We ran PBE on CoCu (space group Pmm2) (+1.5% biaxial strain in the (001) plane, other dimensions held) and found that its calculated VBM–CBM gap is 0.00 eV. We ran PET-OMat-S (machine-learned potential) on IrNi3Si4 (space group Pm, no. 6) and found that its mean atomic volume is 12.8 Å^3/atom. We ran rev-vdW-DF2 on WTe2 (space group Pmn2_1, no. 31) (-3.6% biaxial strain in the (001) plane) and found that its DOS near E_F (about ±0.4 eV) is 0.269 states/eV per atom, its E_strain is 38.69 meV/atom and its half-trace of the in-plane stress tensor (compression negative) is -7.053 GPa. When Ti4CP (space group I-4m2, no. 119) is calculated with SevenNet-l3i5 (machine-learned potential), the C44 is 26.89 GPa.